According to optB88-vdW, ordered W0.5Mo0.5Te2 (P21/m) (remark: doubtful: it includes the strain energy of another functional's geometry) has an E_f of -0.10 eV per atom.